Simulation summary

amorphous Si3N4 with surface densities of 4.3 NH2 and 4.3 NH per nm², reaction N-H* + Ru(EtCp)2 → N-Ru(EtCp)* + EtCpH (Ru(EtCp)2 = bis(ethylcyclopentadienyl)ruthenium) at a full inhibitor layer of acetylacetone (enol) (bound by Hacac + NH2* → C5H7O2* + NH3; 3.4 per nm²), less one molecule per cell,, 1.16 nm² surface unit cell, gas-phase pressure of 10 Pa by transition-state theory on HSE06-D3(BJ)//r²SCAN+rVV10 (remark: not checked against measurements; its edge-sharing tetrahedra may be unusually reactive; one patch of a glass that a learned potential made; the slab has a lower form; with estimated vibrations) -> Arrhenius parameter Ea for the rate constant from the adsorbed state at 250 °C 3.57 eV, lg(k/s⁻¹) for the reaction starting from the adsorbed state, 250 °C -21.5, lg(k_rev/s⁻¹), T = 250 °C 8.1, log10 of the probability of reaction per gas-surface collision at 250 °C -32.6
hydroxylated m-ZrO2(-111) with 4.5 bridging OH/nm², reaction O-H* + Hf(NEtMe)4 → O-Hf(NEtMe)3* + HNEtMe (Hf(NEtMe)4 = tetrakis(ethylmethylamido)hafnium), 1.33 nm² surface unit cell, gas-phase pressure of 10 Pa by transition-state theory on HSE06-D3(BJ)//r²SCAN+rVV10 (remark: r2SCAN+rVV10 missed its lab check on sticking probabilities; includes a rearrangement of the surface; with estimated vibrations) -> log10 of the net rate per site in s⁻¹ at 150 °C, ignoring competing reactions 4.1, log10 of the net rate per site in s⁻¹ at 250 °C, ignoring competing reactions 4.1, log10 of the net rate per site in s⁻¹ at 350 °C, ignoring competing reactions 4.0, log10 of the net rate per site in s⁻¹ at 450 °C, ignoring competing reactions 4.0
bare Ru(0001), bis(cyclopentadienyl)ruthenium adsorbed on a full inhibitor layer of pyridine (bound by pyridine → pyridine*; 2.5 per nm²), 1.57 nm² cell, gas at 10 Pa by transition-state theory on r²SCAN+rVV10 (remark: not checked against measurements; with estimated vibrations) -> log10 of the equilibrium fractional coverage by the intact molecule at 250 °C, ignoring reactions -5.4
diamond (carbon), Pb substitutional by hybrid DFT (HSE06) -> maximum stable charge state, q_max 1 e, lowest stable defect charge state 0.00 e